Computed values

N3Ta4 (I4/mmm), nitrogen-site gold, ordered-vacancy NaCl-type structure, most stable of the symmetry-inequivalent sites; optB86b-vdW on r2SCAN geometries (remark: not checked against measurements); solution energy of Au relative to bulk Au and N2 8.19 eV
Al3Nb (I4/mmm), phosphorus diffusing interstitially, [001] direction, where diffusivity is lowest; PBEsol + harmonic transition-state theory on rescaled r2SCAN geometries and vibrations (remark: not checked against measurements; most of the impurity would be trapped at vacancies, so a measured diffusivity would be lower); log10 of the diffusion coefficient in m²/s at 100 °C -16.8; log10 of the diffusion coefficient in m²/s at 400 °C -11.8; log10 of the diffusion coefficient in m²/s at 800 °C -9.6; activation energy for diffusion from the Arrhenius slope at 400 °C 0.81 eV; log10 of the diffusion pre-exponential factor D_0 (m²/s) at 400 °C -5.7
wurtzite ZnO:La with 4.17% cation-site substitution and 2.08% of cation sites vacant for charge compensation, zero pressure, single Zn45La2O48 SQS realization, lowest switching path found with all atoms free to move independently, 48 f.u.; DFT-r2SCAN (remark: not checked against measurements); ΔE_sw (switching barrier) 49.1 meV per formula unit
the reaction RuF5* → RuF4* + F* on Al/Ru-terminated RuAl(110); optB88-vdW//rev-vdW-DF2 (remark: this method puts whole depositions too far uphill); surface reaction energy ΔE, each adsorbate in its own cell -1.07 eV
gaseous Bi(NMe2)2, name: bis(dimethylamido)bismuth; binary-encounter-Bethe (BEB) theory on Hartree-Fock orbitals with an ωB97M-V threshold (remark: this method missed its lab check); peak electron-impact TICS 20.4 Å²
BHOC(CH3)(CHC(CH3)(O)) on the (100) surface of iridium; rev-vdW-DF2; closest B(ads)–Ir(surf) contact 2.08 Å; closest C(ads)–Ir(surf) contact 2.15 Å; closest O(ads)–Ir(surf) contact 2.14 Å; length of the B–H bond in the adsorbed state 1.21 Å; length of the B–O bond in the adsorbed state 1.36 Å; maximum O-C bond length within the adsorbate 1.43 Å
polar orthorhombic (Pca21) HfO2 with Gd on 6.25% of the cation sites and compensating vacancies on 1.56% of the O sites, (111) film under -2% biaxial strain, one quasirandom Hf30Gd2O63 supercell, lowest of the unconstrained polarization-reversal paths found, 32 f.u. reversed; r2SCAN+rVV10 (remark: not checked against measurements); ΔE_sw (switching barrier) 38.6 meV per formula unit
amorphous-phase La2Hf2O7, reaction Hf-O + H2 → Hf-H + H-O of one molecule with one Hf-O bond, at one 1.98 Å bond picked for a low transition state, with the attacked Hf bonded to 6 O, and the leaving O to 1 Hf and 2 La at angles of 106° and 128° to the bond, before the molecule comes; r2SCAN+rVV10 (remark: a learned potential made the glass); net Bader charge of the hafnium atom under attack 2.57 e; AIM charge on the departing oxygen atom -1.34 e
solid-phase MnSn(CO)5Cl3, molecular crystal, space group P21/c, Z = 8 in the primitive cell; rev-vdW-DF2 (remark: this method missed its lab check on differences between like compounds; probably too high, as the crystal has no thermal expansion or disorder; a very soft mode may overstate the entropy and pressure); Δ_subS at 298 K and 1 bar 221 J/(mol K)
elementary step BH3* → BH2* + H* on F-covered Mo(321) with 10.8 preadsorbed F atoms per nm², in-plane cell area 1.11 nm²; harmonic transition-state theory on r2SCAN+rVV10//rev-vdW-DF2 (remark: the same calculation in rev-vdW-DF2 missed its lab check on clean surfaces' barriers; any barrier to entering the layer is left out); base-10 logarithm of the reaction probability per incident gas molecule at 300 °C, if not blocked by the layer 0.0
alpha-quartz GeO2 (P3121), Al on Ge's site next to interstitial H, charge +1, spin 1/2, about C1 symmetry, nucleus: H with 1 O at 0.99 Å, part of the defect, 3.78 Å from the atom with the most spin; PBEsol on HSE06 geometries (remark: HSE06, which gave the structure, may spread the hole too far); ¹H isotropic hyperfine coupling constant -0.24 MHz; ¹H anisotropic hyperfine constant b (A∥ = a + 2b) 0.94 MHz; net unpaired spin inside the atomic Voronoi polyhedron 0.000 electrons
Si2Zr (Cmcm), phosphorus diffusing interstitially, P on the Si site with that atom kicked out in the ground state, at the highest saddle point for 3D diffusion, where P has 2 Si and 3 Zr neighbors; DFT-r2SCAN; lower vibrational energy ħω of P perpendicular to the migration path (host atoms fixed) 49 meV; energy ħω of the higher of the two P modes transverse to the diffusion path (frozen lattice) 58 meV
GaInO4Zn, recoiling O atom, layered, ordered Ga/Zn sites, lattice constants b < a < c, 2 Ga + 2 Zn neighbours, 182 atoms, T = 0 K, PKA direction [0.39 -1 -0.17], 62° from the nearest bond direction, impact parameter 0.5 Å on the O atom 4.2 Å along the path, single run with E_PKA = 14.3 eV; r2SCAN molecular dynamics (remark: may be off, as a trajectory didn't conserve energy well; may depend on the k-points and the cell's size); potential energy relative to the perfect crystal at 27.69 fs 10.75 eV; potential energy relative to the perfect crystal at 42.12 fs 9.90 eV; potential energy relative to the perfect crystal at 62.43 fs 10.17 eV; potential energy relative to the perfect crystal at 95.45 fs 10.26 eV; potential energy relative to the perfect crystal at 140.16 fs 10.18 eV; potential energy relative to the perfect crystal at 207.65 fs 9.82 eV
reaction Rh(EtCp)* + H* → Rh* + EtCpH* on Rh(100), EtCpH: 1-ethylcyclopentadiene; RPBE//rev-vdW-DF2 (remark: this method puts whole depositions too far uphill); surface reaction energy ΔE, each adsorbate in its own cell 1.02 eV
Si0.5Ge0.5(100) surface with OH bound to the Si atom and H to the Ge atom of each dimer, on alternating sides of the row, Cl atom (bonded to B; one of 3 alike) of intact adsorbed BCl3, surface coverage 0.82 nm⁻²; HSE06 ΔSCF on r2SCAN+rVV10 geometries (remark: not checked against measurements; one random arrangement of the alloy); Cl 2p3/2 XPS chemical shift referenced to the Cl atom bonded to B in the free BCl3 molecule -3.07 eV
CH2CH(CH2)NC(CH3)NC(CH2)CH2 adsorbed on Al-terminated NiAl(100); rev-vdW-DF2; closest C(ads)–Al(surf) contact 2.04 Å; closest N(ads)–Al(surf) contact 1.93 Å; longest C-C bond length in the adsorbate 1.55 Å; maximum C-N bond length within the adsorbate 1.49 Å
amorphous Ga-Zn oxide (Ga:Zn = 5:1), O atom (bonded to 3 Ga; to 2 Ga without the defect; 3.01 Å from the defect) at an O vacancy (charge 0; the missing O was bonded to 3 Ga; nearest metals Ga at 1.3 Å, Ga at 1.4 Å, Ga at 3.0 Å, Ga at 3.2 Å and Ga at 3.5 Å); HSE06 on r2SCAN geometries (remark: such values missed their lab check; a learned potential made the glass; includes a lasting rearrangement of the glass); ¹⁷O quadrupole coupling C_Q (eQV_zz/h) 6.25 MHz
hydroxylated monoclinic ZrO2(001) (bridging OH density 7.5 nm⁻²), band of the bend of OH bonded to two Zr (the 2nd highest in wavenumber of 4 such; one mode per cell) at the reacting site before the step O-H* + SiMe3(NMe2) → O-SiMe3* + HNMe2, in-plane cell area of 1.1 nm²; r2SCAN+rVV10 (remark: not checked against measurements); IR intensity per cell with the field normal to the surface 14 km/mol
uncovered (0001) face of cobalt, Cl atom (bonded to 3 Co of the surface) of the adsorbed product of the step AlCl3 → AlCl2* + Cl*, surface coverage 1.19 nm⁻²; RPBE ΔSCF on r2SCAN+rVV10 geometries (remark: its lab check passed, but had no case like this; the product may have lower forms); BE(Cl 2p3/2) relative to the Fermi edge with single-line experimental calibration 198.69 eV
attack of NH2OH through O that cleaves the Si-N bond of Si(NH2)2(OH)-NHSiH3 (cluster model of Si3N4) in water, 3 additional explicit water molecules, 1 M etchant, associative mechanism, second alternative to the lowest pathway found; LC-ωPBE-D3(BJ)/SMD//B3LYP-D4 (remark: this method missed its lab check; rough, as a constrained structure stands in for a saddle; ωB97M-V's Si-N barriers are far below those from measured etch rates); ΔG‡(25 °C, largest rise from reactants or any earlier minimum) 74.1 kJ mol⁻¹
rutile TiO2 (P42/mnm), Ga on Ti's site next to a vacancy of O, charge 0, spin 1/2, about C1 symmetry; DFT-HSE06 (remark: the defect's images may have set the spin's place); combined contribution of all gallium atoms to the net spin magnetisation 0.00 electrons; combined contribution of all oxygen atoms to the net spin magnetisation 0.04 electrons; combined contribution of all titanium atoms to the net spin magnetisation 0.96 electrons
Pca2₁ Hf0.5Zr0.5O2:N (3.12% anion-site substitution, 1.56% of O sites vacant for charge compensation), (111) epitaxial film, +2% biaxial strain, alloy modeled by one Hf16Zr16O61N2 SQS; DFT-r2SCAN (remark: not checked against measurements); lattice constant a 5.319 Å; unit-cell dimension along the b axis 5.096 Å; lattice constant c 5.123 Å
cubic O3Y2 (Ia-3), complex formed by yttrium-site aluminum and yttrium-site hafnium, +1 charge state, on two yttrium sites, one coordinated by 6 O at 2.25 to 2.33 Å and the other by 6 O at 2.28 Å; DFT-r2SCAN (remark: such values missed their lab check, which had only other elements); mean initial-state Y 3d binding energy shift of 2 atoms at 2.9 Å from the defect centre, relative to the pristine crystal 0.41 eV; initial-state shift in Y 3d core-electron binding energy (ΔCEBE) from its perfect-crystal value, for a single atom 3.9 Å from the defect center 0.60 eV; initial-state shift in Y 3d core-electron binding energy (ΔCEBE) from its perfect-crystal value, for a single atom 4.2 Å from the defect center 0.43 eV; initial-state shift in Y 3d core-electron binding energy (ΔCEBE) from its perfect-crystal value, for a single atom 4.6 Å from the defect center 0.35 eV
4H-SiC (P63mc), Al on Si's site next to interstitial F, on the hexagonal site of Si, net spin 0 μB at charge 0 and 1 μB at charge -1, in a metastable form at charge 0; DFT-HSE06 (remark: one charge is never the lowest (negative U)); (0/1−) thermodynamic transition level above the valence band edge 1.96 eV; (0/1−) thermodynamic transition level below the conduction band edge 1.18 eV